Calculations on a single P adatom on Mo(100) with RPBE (remark: the same calculation in r2SCAN+rVV10 missed its lab check on barriers) yield a hopping diffusion barrier in the easiest direction of 1.658 eV.
Calculations on a single In adatom on the Nb(110) surface with DFT (PBEsol) (remark: the same calculation in r2SCAN+rVV10 missed its lab check on barriers) yield a hopping diffusion barrier in the easiest direction of 0.142 eV.
With r2SCAN+rVV10, we obtain for a single Bi adatom on the Zr(0001) surface (remark: this method missed its lab check on barriers; the slab's magnetism may be an artefact) a hopping diffusion barrier in the easiest direction of 0.056 eV.
With r2SCAN+rVV10, we obtain for a single Si adatom on Pd(100) (remark: this method missed its lab check on barriers; the slab's magnetism may be an artefact) a hopping diffusion barrier in the easiest direction of 1.705 eV and a barrier for exchange with a surface atom of 0.566 eV.